crystal, symmetry, case, method, remark, result
In3Al3P2As4, C222, "neutral Al vacancy (next to 4 As), 24-atom cell", HSE06, -, computed largest Eg near the Fermi energy 1.325 eV; computed energy of the lowest unoccupied state relative to the highest occupied state 0.000 eV
CoIr, P-3m1, "(10-11) face, 8.8 Å slab", HISS, doubtful, work function 4.53 eV
Sn5Te6, C2/m, "(110) face, 18.6 Å slab", MACE-MPA-0 (machine-learned potential), -, surface energy 0.14 J m-2
Mg5In, C2, "Au substituting for Mg (site 5 of 5), 1 in 50", PBEsol, -, density of states within about 0.4 eV of the Fermi energy 0.401 states/eV per atom
Ba10AsP5, Amm2, -, r²SCAN, -, formation energy from the elements -1.15 eV/atom
CuZnRh2Ti2, C2/m, -, PET-OMat-S (machine-learned potential), doubtful: the cell and its end members may not have kept one structure, alloy formation enthalpy from the Cmcm parent compounds TiRhZn and TiRhCu -8.259 meV per atom
Cu5Rh, P4/mmm, "(110) face, 7.3 Å slab", HSE06, -, computed energy band gap 0.00 eV
Ni4Ti3HfSi4, P-43m, -, PBEsol, -, ρ_calc 6.426 g/cc; average nearest-neighbor distance 2.397 angstrom; a-axis lattice constant 5.571 angstrom; average distance from Ti to its 4 nearest neighbors 2.397 angstrom; average distance from Hf to its 4 nearest neighbors 2.461 angstrom